Simulation summary

Crystal	Space group	Method	Remark	Result	measured
NiPbO3	R-3	r2SCAN meta-GGA	doubtful: two programs disagree under PBEsol	mass per unit volume 6.827 g/cm³; c 21.98 Å	-
Cd5NiO6	C2/m	r2SCAN meta-GGA	-	mass per unit volume 8.024 g/cm³; mean nearest-neighbor separation 2.222 Å; cell length a 5.673 Å; unit-cell parameter b 9.813 Å; c 5.658 Å; β angle of the conventional unit cell 109.6 deg	-
CaLuSe2	R-3m	r2SCAN meta-GGA	-	mass per unit volume 6.531 g/cm³; mean nearest-neighbor separation 2.851 Å; cell length a 4.040 Å; c 20.13 Å; average distance from the Lu site to its 6 nearest neighbors 2.829 Å	-
B1 barium selenide	-	GGA-PBEsol	-	mass per unit volume 5.113 g/cm³; mean nearest-neighbor separation 3.275 Å; cell length a 6.550 Å; average distance from the Ba site to its 6 nearest neighbors 3.275 Å	density = 5.02 g/cm³ (B1), a = 6.6 Å
Cd2Mg3S2Te3	R3m	r2SCAN meta-GGA	-	mass per unit volume 4.123 g/cm³; mean nearest-neighbor separation 2.654 Å; cell length a 4.382 Å; c 54.11 Å; average distance from the Mg site to its 4 nearest neighbors 2.719 Å	-
TeSe2	Fdd2	GGA-PBEsol	-	mass per unit volume 5.907 g/cm³; mean nearest-neighbor separation 2.629 Å; cell length a 11.02 Å; unit-cell parameter b 14.03 Å; c 4.155 Å; average distance from the Se site to its 2 nearest neighbors 2.713 Å	-
Ag3BiS4	I-42m	r2SCAN meta-GGA	-	mass per unit volume 5.500 g/cm³; mean nearest-neighbor separation 2.524 Å; cell length a 5.842 Å; c 11.69 Å; average distance from the S site to its 4 nearest neighbors 2.530 Å	-
SrZrSb	I4/mmm	r2SCAN meta-GGA	-	mass per unit volume 5.606 g/cm³; mean nearest-neighbor separation 3.159 Å; cell length a 4.487 Å; c 17.69 Å; average distance from the Zr site to its 8 nearest neighbors 3.128 Å	-